Calculated properties

- bare Rh(111), O atom (in ClMoO2; bonded to Mo, and to Rh of the surface; one of 2 alike) of the adsorbed product of the step MoO2Cl2 → MoO2Cl* + Cl*, coverage 1.01 per nm²: RPBE ΔSCF on r2SCAN+rVV10 geometries (remark: its lab check passed, but had no case like this; the product may have lower forms) core-level O 1s binding energy (from the Fermi level, calibrated to one measured line) 529.94 eV
- (0001) face of SiC (4H polytype) in which every outermost silicon atom carries one hydrogen atom, O atom (in OH; bonded to H, and to Si of the surface; donating an H bond to N) of reacted N2O (split into N2 (with no bond to the surface) and OH (with H from the slab, on Si)), areal coverage of 1.02 per square nanometer: r2SCAN ΔSCF on r2SCAN+rVV10 geometries (remark: other products may be lower) core-level O 1s binding energy (from the vacuum level of the adsorbate-free surface, calibrated to one measured line) 537.18 eV
- dehydrated a-SiO2 surface carrying free OH groups (1.4 per nm²) alongside strained, exposed Si atoms, O atom (bonded to H and C, and to Si of the surface) of intact adsorbed iPrOH, areal coverage of 0.69 per square nanometer: r2SCAN ΔSCF on r2SCAN+rVV10 geometries (remark: its lab check passed, but had no case like this; one small patch, and a learned potential made the glass; the surface is metastable, as it has a lower form; at best metastable, as a reacted form is lower) core-level O 1s binding energy (from the vacuum level of the adsorbate-free surface, calibrated to one measured line) 541.05 eV, core-level O 1s binding-energy shift (relative to the substrate's own line) 2.88 eV, initial-state part of the O 1s shift (relative to the substrate's own line) 2.74 eV, final-state (screening) part of the O 1s shift (relative to the substrate's own line) 0.14 eV
- hydroxylated tetragonal SrTiO3(001), SrO-ended, with 3.3 OH that bridge two Sr and 3.3 lattice OH per nm², surface O atom (bonded to H, Ti and 2 Sr; donating an H bond to O; 1.5 Å below the surface's top heavy atom; one of 4 alike): r2SCAN ΔSCF on r2SCAN+rVV10 geometries (remark: its lab check passed, but had no case like this; the real surface's full reconstruction is left out; the surface is metastable, as it has a lower form) core-level O 1s binding energy (from the vacuum level, calibrated to one measured line) 533.90 eV, core-level O 1s binding-energy shift (relative to the substrate's own line) 1.42 eV, initial-state part of the O 1s shift (relative to the substrate's own line) 0.44 eV, final-state (screening) part of the O 1s shift (relative to the substrate's own line) 0.98 eV
- GaAs(110) slab with each top Ga terminated by a single OH and each top As by a single H, surface O atom (bonded to Ga, and to Mo of the adsorbate; 0.1 Å below the adsorbate-free surface's top heavy atom) beside the adsorbed product of the step O-H* + MoO2Cl2 → O-MoO2Cl* + HCl, areal coverage of 0.74 per square nanometer: PBEsol ΔSCF on r2SCAN+rVV10 geometries (remark: its lab check passed, but had no case like this; the surface is metastable, as it has a lower form; the product may have lower forms) core-level O 1s binding energy (from the vacuum level of the adsorbate-free surface, calibrated to one measured line) 536.09 eV
- bare monoclinic HfO2(-111), surface O atom (bonded to 2 Hf, and to Hf of the adsorbate; 0.1 Å above the adsorbate-free surface's top heavy atom) beside intact adsorbed HfCp(NMe2)3, coverage 0.76 per nm²: r2SCAN ΔSCF on r2SCAN+rVV10 geometries (remark: its lab check passed, but had no case like this) core-level O 1s binding energy (from the vacuum level of the adsorbate-free surface, calibrated to one measured line) 534.83 eV, core-level O 1s binding-energy shift (relative to the substrate's own line) -0.66 eV, initial-state part of the O 1s shift (relative to the substrate's own line) -0.62 eV, final-state (screening) part of the O 1s shift (relative to the substrate's own line) -0.04 eV
- hydroxylated wurtzite ZnO(0001), with 5.6 bridging OH per nm², surface O atom (bonded to H and Zn, and to W of the adsorbate; 0.8 Å above the adsorbate-free surface's top heavy atom) beside the adsorbed product of the step O-H* + WF6 → O-WF5* + HF, coverage 0.92 per nm²: r2SCAN ΔSCF on r2SCAN+rVV10 geometries (remark: its lab check passed, but had no case like this; the slab has an unscreened polarization field; the slab's own field lowers the top's lines by roughly 0.2 eV against the substrate's; the product may have lower forms; less sure, as electrons probably drifted into a level that the hole pulls down) core-level O 1s binding energy (from the vacuum level of the adsorbate-free surface, calibrated to one measured line) 534.69 eV, core-level O 1s binding-energy shift (relative to the substrate's own line) 1.41 eV
- clean MgO(100) slab, surface O atom (bonded to H and 5 Mg; donating 2 H bonds to O; 0.1 Å above the adsorbate-free surface's top heavy atom) beside reacted HCOOH (split into CHO2 (on Mg) and H (on O)), areal coverage of 0.71 per square nanometer: r2SCAN ΔSCF on r2SCAN+rVV10 geometries (remark: other products may be lower) core-level O 1s binding energy (from the vacuum level of the adsorbate-free surface, calibrated to one measured line) 536.37 eV, core-level O 1s binding-energy shift (relative to the substrate's own line) 2.50 eV, initial-state part of the O 1s shift (relative to the substrate's own line) 1.92 eV, final-state (screening) part of the O 1s shift (relative to the substrate's own line) 0.58 eV
- amorphous Al2O3 surface with F at an areal density of 7.2 atoms/nm², surface O atom (bonded to 3 Al; 3.7 Å below the adsorbate-free surface's top heavy atom) beside reacted GaMe3 (split into C2H6Ga (on F) and CH3 (on Al)), areal coverage of 0.90 per square nanometer: r2SCAN ΔSCF on r2SCAN+rVV10 geometries (remark: its lab check passed, but had no case like this; one small patch, and a learned potential made the glass; the surface is metastable, as it has a lower form; other products may be lower) core-level O 1s binding energy (from the vacuum level of the adsorbate-free surface, calibrated to one measured line) 537.43 eV, core-level O 1s binding-energy shift (relative to the substrate's own line) -0.29 eV, initial-state part of the O 1s shift (relative to the substrate's own line) -0.41 eV, final-state (screening) part of the O 1s shift (relative to the substrate's own line) 0.12 eV
- amorphous HfO2 between TaN(001) electrodes with 4.8 more O per nm², O atom (bonded to 1 Ta at 1.97 Å and 2 Hf at 2.02 to 2.32 Å; 2.1 Å into the amorphous HfO2 from the electrode's outer plane) in a stack: PBEsol ΔSCF on r2SCAN geometries (remark: atoms' shifts narrowly missed their lab check; one small model of the interface; the stack has a lower, rebuilt form; the oxide's binding energies are probably too high) core-level O 1s binding energy (from the Fermi level, calibrated to one measured line) 530.77 eV
- (0001) face of beta-Si3N4 bearing 6.0 OH and 6.0 NH species per square nanometre, surface O atom (bonded to H and Si; accepting an H bond from N, donating an H bond to N; level with the surface's top heavy atom; one of 9 alike): HSE06 ΔSCF on r2SCAN+rVV10 geometries (remark: its lab check passed, but had no case like this; the surface is metastable, as it has a lower form) core-level O 1s binding energy (from the vacuum level, calibrated to one measured line) 537.83 eV
- TiN(001)/monoclinic ZrO2(010)/TiN(001) capacitor with excess oxygen (5.5 atoms/nm²), mean line of the regular O atoms 3 to 5.5 Å from the metal in the monoclinic ZrO2(010) in a stack: PBEsol ΔSCF on r2SCAN geometries (remark: one small model of the interface; the oxide's binding energies are probably too high) core-level O 1s binding energy (from the Fermi level, calibrated to one measured line) 530.59 eV
- amorphous HfO2 and amorphous SiO2 between TiN(001) electrodes with 1.7 more O per nm², O atom (bonded to 2 Hf at 1.97 Å with an angle of 157°; 3.2 Å from the defect's centre; 4.5 Å into the amorphous HfO2 from the electrode's outer plane) at Al on Hf's site (2.4 Å into the amorphous HfO2 from the electrode's outer plane) in a stack: LAK ΔSCF on r2SCAN geometries (remark: atoms' shifts narrowly missed their lab check; one small model of the interface; includes a wider rearrangement of the stack; the oxide's binding energies are probably too high) core-level O 1s binding energy (from the Fermi level, calibrated to one measured line) 530.28 eV
- amorphous SiO2 film with W(110) top and bottom electrodes and 1.8 × 10¹⁴ cm⁻² of extra oxygen, O atom (bonded to 1 Si at 1.64 Å and 2 W at 2.18 Å; 1.7 Å into the amorphous SiO2 from the electrode's outer plane) in a stack: LAK ΔSCF on r2SCAN geometries (remark: atoms' shifts narrowly missed their lab check; one small model of the interface; the stack has a lower, rebuilt form; the oxide's binding energies are probably too high) core-level O 1s binding energy (from the Fermi level, calibrated to one measured line) 531.21 eV
- 0.25 ML O(hcp)/Ru(0001)-(2×2), O atom (bonded to O, and to 2 Ru of the surface) of intact adsorbed O2, areal coverage of 0.99 per square nanometer: PBEsol ΔSCF on r2SCAN+rVV10 geometries (remark: at best metastable, as a reacted form is lower) core-level O 1s binding energy (from the Fermi level, calibrated to one measured line) 531.45 eV
- hydroxylated bixbyite Y2O3(111), with 3.1 bridging OH per nm², surface O atom (bonded to H and 3 Y; level with the surface's top heavy atom; one of 3 alike): r2SCAN ΔSCF on r2SCAN+rVV10 geometries (remark: its lab check passed, but had no case like this) core-level O 1s binding energy (from the vacuum level, calibrated to one measured line) 535.30 eV, core-level O 1s binding-energy shift (relative to the substrate's own line) 2.41 eV, initial-state part of the O 1s shift (relative to the substrate's own line) 1.08 eV, final-state (screening) part of the O 1s shift (relative to the substrate's own line) 1.33 eV
- Mo(110) surface with a 1/2 ML (2×1) oxygen overlayer in threefold sites, O atom (bonded to C; O-C 1.14 Å) of intact adsorbed W(CO)6, areal coverage of 0.89 per square nanometer: PBEsol ΔSCF on r2SCAN+rVV10 geometries (remark: its lab check passed, but had no case like this; at best metastable, as a reacted form is lower) core-level O 1s binding energy (from the Fermi level, calibrated to one measured line) 533.02 eV
- clean TiN(100) slab, O atom (bonded to C) of intact adsorbed CO, areal coverage of 0.86 per square nanometer: r2SCAN ΔSCF on r2SCAN+rVV10 geometries (remark: its lab check passed, but had no case like this) core-level O 1s binding energy (from the Fermi level, calibrated to one measured line) 533.08 eV
- clean RuAl(110) slab, O atom (bonded to C and Ti, and to Al of the surface; one of 2 alike) of intact adsorbed Ti(OMe)4, areal coverage of 1.00 per square nanometer: PBEsol ΔSCF on r2SCAN+rVV10 geometries (remark: its lab check passed, but had no case like this) core-level O 1s binding energy (from the Fermi level, calibrated to one measured line) 531.37 eV
- gaseous propionic acid (EtCOOH), O atom (bonded to C), molecule in vacuo: r2SCAN ΔSCF on r2SCAN+rVV10 geometries core-level O 1s binding energy (from the vacuum level, calibrated to one measured line) 538.06 eV, core-level O 1s binding-energy shift (relative to O bonded to 2 H in gaseous H2O) -1.84 eV, initial-state part of the O 1s shift (relative to O bonded to 2 H in gaseous H2O) -0.34 eV, final-state (screening) part of the O 1s shift (relative to O bonded to 2 H in gaseous H2O) -1.50 eV
- clean amorphous InGaZnO4, surface O atom (bonded to Ga and In, and to Ga of the adsorbate; 0.3 Å below the adsorbate-free surface's top heavy atom) beside intact adsorbed GaCl3, areal coverage of 0.86 per square nanometer: r2SCAN ΔSCF on r2SCAN+rVV10 geometries (remark: its lab check passed, but had no case like this; one small patch, and a learned potential made the glass; partly dissociated, with a bond stretched by over 18%) core-level O 1s binding energy (from the vacuum level of the adsorbate-free surface, calibrated to one measured line) 536.37 eV, core-level O 1s binding-energy shift (relative to the substrate's own line) 0.34 eV, initial-state part of the O 1s shift (relative to the substrate's own line) 0.07 eV, final-state (screening) part of the O 1s shift (relative to the substrate's own line) 0.27 eV
- bare Si(100) p(2×2) surface with tilted dimers, O atom (bonded to C, and to Si of the surface) of intact adsorbed HCHO, areal coverage of 0.85 per square nanometer: PBEsol ΔSCF on r2SCAN+rVV10 geometries core-level O 1s binding energy (from the vacuum level of the adsorbate-free surface, calibrated to one measured line) 536.28 eV
- fluorinated rutile TiO2(110), with 5.2 terminal F and 5.2 bridging F per nm², surface O atom (bonded to 3 Ti; 1.9 Å below the surface's top heavy atom; one of 12 alike): HSE06 ΔSCF on r2SCAN+rVV10 geometries (remark: its lab check passed, but had no case like this; one of several forms of this termination; the surface is metastable, as it has a lower form) core-level O 1s binding energy (from the vacuum level, calibrated to one measured line) 537.63 eV, core-level O 1s binding-energy shift (relative to the substrate's own line) 0.40 eV
- clean NiAl(110) slab, O atom (bonded to C; O-C 1.17 Å) of intact adsorbed Co(CO)3(NO), areal coverage of 1.08 per square nanometer: PBEsol ΔSCF on r2SCAN+rVV10 geometries (remark: its lab check passed, but had no case like this) core-level O 1s binding energy (from the Fermi level, calibrated to one measured line) 531.45 eV